Computed values

With DFT (r2SCAN), we obtain for Pb3As2 [R-3m] a net moment of 0.00 μB/atom.

With r²SCAN+rVV10, we obtain for CaErTe2 [R-3m] (remark: 4f moments left out) a net moment of 0.00 μB/atom.

With DFT (r2SCAN), we obtain for Mo3Co2N [P4132] a net moment of 0.50 μB/atom.

Calculations on CdBeSe2 [I-42d] with hybrid DFT (HSE06) yield a net moment of 0.00 μB/atom.

Calculations on SrTl7 [Fm-3m] with DFT (r2SCAN) yield a net moment of 0.00 μB/atom.

Calculations on ScHfSb [P4/nmm] with DFT (r2SCAN) yield a net moment of 0.00 μB/atom.

Calculations on Mn2Fe3Pb [I41/amd] with DFT (r2SCAN) yield a net moment of 2.62 μB/atom.

With DFT (r2SCAN), we obtain for Rb(O2)3 [C2/c] a net moment of 0.00 μB/atom.

With DFT (r2SCAN), we obtain for Ba3FeTa2O9 [P-3m1] a net moment of 0.00 μB/atom.

Calculations on BaAg2Zn3 [Cmcm] with DFT (r2SCAN) yield a net moment of 0.00 μB/atom.

With r²SCAN+rVV10, we obtain for InSb2Te4 [R-3m] a net moment of 0.00 μB/atom.

Calculations on IrGeAs [P2_1/c] with DFT (r2SCAN) yield a net moment of 0.00 μB/atom.

With r²SCAN+rVV10, we obtain for Sr6Y2Al4O15 [C2] a net moment of 0.00 μB/atom.

With DFT (r2SCAN), we obtain for Lu3Al [P63/mmc] (remark: the magnetic order is undecided) a net moment of 0.13 μB/atom.

Calculations on ZnInGaO4 [R3m] with r²SCAN+rVV10 yield a net moment of 0.00 μB/atom.

With r²SCAN+rVV10, we obtain for K2GeP2 [Ibam] a net moment of 0.00 μB/atom.

Calculations on Sc5MoN6 [C2/m] with DFT (r2SCAN) yield a net moment of 0.00 μB/atom.

Calculations on TbPdCu4 [F-43m] with DFT (r2SCAN) (remark: 4f moments left out) yield a net moment of 0.00 μB/atom.

With DFT (r2SCAN), we obtain for SrHg3 [P6_3/mmc] a net moment of 0.00 μB/atom.

Calculations on InSiS3 [R-3] with optB86b-vdW yield a net moment of 0.00 μB/atom.

Calculations on VFe6Ge [P4/mmm] with DFT (r2SCAN) yield a net moment of 1.58 μB/atom.

With rev-vdW-DF2, we obtain for La5S4Br [R-3m] a net moment of 0.00 μB/atom.

With DFT (r2SCAN), we obtain for GdNi3 [R-3m] a net moment of 1.64 μB/atom. Experiment gives it a saturation moment per atom of 1.64 μB.

Calculations on BaGa2Se4 [Cccm] with hybrid DFT (HSE06) yield a net moment of 0.00 μB/atom.